Calculated properties

1. PtSi<sub>2</sub>Zr [Pmc2<sub>1</sub>]: PET-OMat-S (machine-learned potential) (remark: doubtful: it relaxed to a cell whose proportions differ from the given one's by over 8%; without LO-TO splitting) top optical phonon 348 cm-1
2. Pt3Pd2 [R-3m]: EAM (force field) (remark: without LO-TO splitting) top optical phonon 188 cm-1
3. HfN<sub>3</sub>Zr<sub>2</sub> [P-3m1]: DFT-PBE (remark: without LO-TO splitting) top optical phonon 509 cm-1
4. MnCuCdAl [P4mm]: MACE-MPA-0 (machine-learned potential) (remark: without LO-TO splitting) top optical phonon 270 cm-1
5. CoMnV<sub>2</sub> [P4/mmm]: DFT-PBEsol (remark: without LO-TO splitting) top optical phonon 338 cm-1
6. AsIn<sub>3</sub>P<sub>2</sub> [Imm2]: PET-MAD-S 1.6+D3(BJ) (machine-learned potential) (remark: without LO-TO splitting) top optical phonon 326 cm-1
7. AgTaW<sub>3</sub> [Cm]: PET-OMAD-S (machine-learned potential) (remark: without LO-TO splitting) top optical phonon 190 cm-1
8. GeI<sub>2</sub>LaY [R3m]: PET-OMAD-S+D3(BJ) (machine-learned potential) (remark: without LO-TO splitting) top optical phonon 206 cm-1
9. InN<sub>3</sub>ScY [C2/m]: PET-OMat-S (machine-learned potential) (remark: without LO-TO splitting) top optical phonon 541 cm-1
10. ordered KCl<sub>0.6</sub>Br<sub>0.4</sub> [C2/m]: DFT-PBE (remark: without LO-TO splitting) top optical phonon 147 cm-1
11. In4GaAs2Sb3 [R3m]: DFT-PBE (remark: without LO-TO splitting) top optical phonon 204 cm-1
12. InN<sub>6</sub>Sc<sub>5</sub> [C2/m]: DFT-PBEsol (remark: without LO-TO splitting) top optical phonon 620 cm-1
13. AuCuSn<sub>2</sub> [Imm2]: MACE-MPA-0 (machine-learned potential) (remark: without LO-TO splitting) top optical phonon 190 cm-1
14. HfTi2N3 [C2/c]: PET-OMat-S (machine-learned potential) (remark: without LO-TO splitting) top optical phonon 635 cm-1
15. Cd5S3SeTe [R3m]: DFT-PBEsol (remark: without LO-TO splitting) top optical phonon 287 cm-1
16. HfNi<sub>2</sub>Sn<sub>2</sub>Ti [Pmn2<sub>1</sub>]: PET-OMat-S (machine-learned potential) (remark: without LO-TO splitting) top optical phonon 259 cm-1
17. C<sub>2</sub>SiTa [P6<sub>3</sub>mc]: PET-OMat-S (machine-learned potential) (remark: without LO-TO splitting) top optical phonon 722 cm-1
18. Al<sub>4</sub>CuRu [P4/nmm]: PET-OMat-S (machine-learned potential) (remark: without LO-TO splitting) top optical phonon 308 cm-1
19. ordered Sc<sub>0.8</sub>In<sub>0.2</sub>N [Immm]: SevenNet-l3i5 (machine-learned potential) (remark: without LO-TO splitting) top optical phonon 608 cm-1
20. O<sub>4</sub>RuW [Cmmm]: DFT-PBEsol (remark: without LO-TO splitting) top optical phonon 772 cm-1
21. C<sub>2</sub>SiTi [P6<sub>3</sub>mc]: SevenNet-0 (machine-learned potential) (remark: without LO-TO splitting) top optical phonon 742 cm-1
22. FePd [P6<sub>3</sub>/mmc]: DFT-PBEsol (remark: without LO-TO splitting) top optical phonon 248 cm-1
23. AlAs<sub>3</sub>GaIn [Imm2]: DFT-PBEsol (remark: without LO-TO splitting) top optical phonon 358 cm-1
24. ordered RuGe<sub>0.5</sub>Si<sub>0.5</sub> [P2<sub>1</sub>]: PET-OMAD-S (machine-learned potential) (remark: without LO-TO splitting) top optical phonon 418 cm-1
25. BrINbO [C2]: MACE-MPA-0+D3(BJ) (machine-learned potential) (remark: without LO-TO splitting) top optical phonon 484 cm-1
26. PbCdTe2 [R-3m]: DFT-PBE (remark: without LO-TO splitting) top optical phonon 107 cm-1
27. CoGeNiSi [Pmn2<sub>1</sub>]: MACE-MPA-0 (machine-learned potential) (remark: without LO-TO splitting) top optical phonon 354 cm-1
28. Ge<sub>2</sub>Si<sub>2</sub>TiV [F222]: PET-MAD-S 1.6 (machine-learned potential) (remark: without LO-TO splitting) top optical phonon 370 cm-1
29. Co<sub>2</sub>Fe<sub>3</sub>Ni [Cmmm]: EAM (force field) (remark: doubtful: it relaxed to a cell whose proportions differ from the given one's by over 8%; without LO-TO splitting) top optical phonon 310 cm-1
30. Ti2NbAl3 [P-3m1]: DFT-PBEsol (remark: without LO-TO splitting) top optical phonon 345 cm-1
31. ordered CdSe<sub>0.2</sub>Te<sub>0.8</sub> [R3m]: SevenNet-0 (machine-learned potential) (remark: without LO-TO splitting) top optical phonon 162 cm-1
32. Co3Ag [Pmmn]: EAM (force field) (remark: without LO-TO splitting) top optical phonon 275 cm-1